the first intermediate in the aqueous cleavage of the Si-N bond of Si(NH2)2-NH in the ring Si(NH2)2NH(SiH2NH)3 (a cluster model of silicon nitride) by H3PO4, 3 further explicit waters, etchant at 1 mol/L, associative path; at this point: adduct | B3LYP-D4/C-PCM | length of the Si–N bond to the leaving group: 1.783 angstrom | d(Si–O) of the new bond: 1.804 angstrom | bond angle between the newly attached and departing groups: 94 degrees
freestanding monolayer h-BN, one impact of a neutral 5 eV O atom, incident along the normal, on a line that passes 0.71 Å from B at the top and 0.73 Å from N at the top, slab at 0 K | PBEsol on r2SCAN geometries (remark: not checked against measurements; one trajectory, not a mean) | ΔE_lasting = E(relaxed slab with O) + E(whatever left it, at rest) − E(untouched slab) − E(free O): -2.13 eV
PtAl (space group P213, #198), freestanding (100) thin film (t = 0.73 nm), 6 atomic planes, Al/Pt termination top and bottom (cut 0.92 Å above the next Al/Pt plane), top face with an ordered N layer of 4.2 nm⁻², 300 K, I ∥ the less conductive in-plane <100> axis, sphere-projected | DFT-r2SCAN (remark: the adsorbed layer is unstable against desorbing as molecules) | G_layer/G_total (ballistic, layer 6 from the top, Al/Pt): 18.4 %
unsupported (001) nanosheet comprising 6 cationic layers of t-HfO2 (P42/nmc), indexed in a 3.6 × 3.6 × 5.2 Å basis, double-sided NH3 adsorption, 1 per side per 25 Å² cell | one-shot HSE06 on r2SCAN+rVV10 orbitals and geometries (remark: not checked against measurements; the film left that phase as it relaxed, and what it became depends on the search) | surface excess energy per unit area relative to the parent crystal and gaseous NH3 at 0 K, averaged over both sides: 0.336 J/m^2
ferroelectric orthorhombic (Pca2_1) Hf0.5Zr0.5O2(111) sandwiched between short-circuited Rh(111) electrodes, 6 cation planes thick, ordered alloy, fcc Rh strained to fit the film, abrupt single-domain model, polarization counted from cubic fluorite, with 1 O removed for each outermost cation at its top interface, polarized away from the top interface | RPBE on r2SCAN+rVV10 geometries (remark: the same calculation in HSE06 missed its lab check) | Schottky barrier for electrons ΦBn (P away from the contact): 1.48 eV | electron injection barrier at the electrode to which the polarization points: 1.89 eV | hole Schottky barrier height with polarization pointing away from the interface: 2.65 eV | p-type Schottky barrier with polarisation pointing towards the interface: 2.25 eV
non-crystalline SiO2 with OH, rearranged, then with added HCl at an areal density of 1.4 nm⁻², recoil ejection of SiCl(OH) from the surface, 17.84 eV recoil of SiCl(OH) as a whole along the outward surface normal, 2 Si-O bonds to the surface, Si 2.65 Å below the highest atom, 1.45 nm² cell, 0 K, single trajectory, departing fragment = kicked atoms plus any ligands still attached, minus any atoms that broke away | r2SCAN molecular dynamics (remark: may be off, as the trajectory didn't conserve energy well; a learned potential made the glass) | peak binding force on the escaping fragment: 9.31 eV/Å | height of the departing fragment above its starting position at the greatest restoring force: 1.00 angstrom
amorphous Si3N4 terminated with 4.3 F and 4.3 NH per nm², O atom (bonded to H and C, and to Si of the surface; donating an H bond to N) of intact adsorbed EtOH, at a coverage of 0.86/nm² | r2SCAN ΔSCF on r2SCAN+rVV10 geometries (remark: its lab check passed, but had no case like this; one small patch, and a learned potential made the glass; the surface is metastable, as it has a lower form) | binding energy Eb of the oxygen 1s level with respect to the vacuum level of the surface without adsorbates (calibrated to one measured line): 538.69 eV
the reaction HCOOH* → CHOH* + O* on Ir(111) precovered with 1.9 (EtCp) per nm², 1.61 nm² cell | r2SCAN+rVV10//rev-vdW-DF2 (remark: the same calculation in rev-vdW-DF2 missed its lab check on clean surfaces' barriers; it binds differently on the clean surface; the clean surface's cell may differ in width) | ΔETS relative to the clean surface (gas-phase reference for both): -0.01 eV